DFT results

Task: estimate the GW (G0W0 from HSE06) result for SrPdCl6 (space group R-3).
Answer: calculated energy gap 3.84 eV

Task: estimate the r²SCAN result for hexagonal Ca3Zn (space group #187).
Answer: formation energy per atom -0.01 eV per atom

Task: estimate the PBEsol result for orthorhombic ZrVCo (space group #74).
Answer: cell volume per atom 14.5 A^3/atom

Task: estimate the GFN1-xTB (tight binding) result for Pb3HgSe3Te (space group R3m) (remark: doubtful: the cell is unstable against strain in DFT).
Answer: Hill shear modulus 39.72 GPa, Young's modulus E in the Hill approximation 103.3 GPa, C11 129.6 GPa, C12 48.49 GPa, C13 75.33 GPa and C33 122.8 GPa

Task: estimate the PBEsol result for tetragonal ordered AlAs0.6Sb0.4 (space group #119).
Answer: cell volume per atom 25.2 A^3/atom

Q: What does rev-vdW-DF2 give for monoclinic ordered In0.5Al0.5S0.5Se0.5 (space group #6)?
A: The reciprocal of the direction-averaged inverse hole effective mass is 0.321 m₀.

Q: What does SCAN give for orthorhombic ordered In0.25Ga0.75As0.5Sb0.5 (space group #38) (remark: doubtful: it includes the strain energy of another functional's geometry)?
A: The formation energy per atom is -0.21 eV per atom.

Q: What does vdW-DF-cx give for orthorhombic ordered Sn0.2Ge0.8 (space group #74) (+1.2% (100) biaxial strain)?
A: The density of electronic states g(E) within roughly 0.2 eV on either side of the Fermi level is 0.062 states/eV per atom.